First-principles data

crystal; symmetry; functional; remark; result
TiSiO4 (titanium orthosilicate); #65; PBEsol; without LO-TO splitting; ω_max(Γ) 850 1/cm
ZrTiO4 (zirconium titanate); #65; PBE; -; volume 11.9 Å^3/atom